We ran GAM on MgZnSe2 [Pna21] and found that its theoretical direct band gap is 2.170 eV.